DFT results

LaLuNb2O8 (I-4) by r²SCAN+rVV10 (remark: doubtful: the cell and its end members may not have kept one structure) -> alloy formation enthalpy from the I41/a parent compounds LaNbO<sub>4</sub> and LuNbO<sub>4</sub> 24.28 meV atom⁻¹